First-principles data

* Ni_Ti in TiSi2(131) (C54 phase, Si/Ti termination, site depth 0.6 Å), lattice parameters a < b < c: rev-vdW-DF2 z(Ni) − z(top atoms of clean surface) -0.94 Å, distance of Ni from the ideal lattice position 0.34 Å, nearest-neighbor Ni–Si distance 2.38 Å, partial charge on Ni from Bader analysis -0.34 e, Δr_max (host atoms) 0.23 Å